TiMo2S2Se4 (space group P3m1, no. 156) by HSE06+D3(BJ) (remark: doubtful: it includes the strain energy of another functional's geometry) -> ΔEf -0.94 eV per atom
PtNi3Ge2 (platinum nickel germanide) (space group P3m1, no. 156) by PET-OMat-S (machine-learned potential) -> ΔEf -0.27 eV per atom
cubic rubidium cadmium fluoride by RPA@r²SCAN -> ΔEf -2.63 eV per atom
Ti3TaIn2C2 (titanium tantalum indium carbide) (space group P3m1, no. 156) by SCAN (remark: doubtful: it includes the strain energy of another functional's geometry) -> ΔEf -0.75 eV per atom
Mn-Pd-Au compound Mn2PdAu3 (space group Cmmm, no. 65) by GGA-PBEsol -> ΔEf -0.08 eV per atom
TaW2Re4 (space group I4mm) by r²SCAN -> ΔEf 0.02 eV per atom
Hf-Fe-Ni compound Hf2Fe3Ni4 (space group C2/m, no. 12) by optPBE-vdW (remark: doubtful: it includes the strain energy of another functional's geometry) -> ΔEf -0.34 eV per atom
SnPb5S3TeSe2 (space group Cm, no. 8) by PET-OMat-S (machine-learned potential) -> ΔEf -0.49 eV per atom
Pb4CdSe3Te2 (space group R-3m) by optB88-vdW (remark: doubtful: it includes the strain energy of another functional's geometry) -> ΔEf -0.50 eV per atom
LaZrNbO6 (lanthanum zirconium niobium oxide) (space group P-31c, no. 163) by SevenNet-l3i5 (machine-learned potential) -> ΔEf -3.13 eV per atom
Ru-Cu-Al compound RuCu4Al2 (space group I4mm, no. 107) by GGA-PBEsol -> ΔEf 0.09 eV per atom
La-Ca compound LaCa6 (space group R-3, no. 148) by PET-OMat-S (machine-learned potential) -> ΔEf 0.05 eV per atom
NaCuBrI (space group P3m1, no. 156) by PET-OMat-S (machine-learned potential) -> ΔEf -0.89 eV per atom
Co-Cu-Al compound Co3CuAl4 (space group Pmmm, no. 47) by r²SCAN -> ΔEf -0.49 eV per atom
Ta-W-Co compound Ta2WCo9 (space group R3m, no. 160) by revTPSS (remark: doubtful: it includes the strain energy of another functional's geometry) -> ΔEf -0.18 eV per atom
KInSe2 (potassium indium selenide) (space group I-42d, no. 122) by GGA-PBEsol -> ΔEf -0.85 eV per atom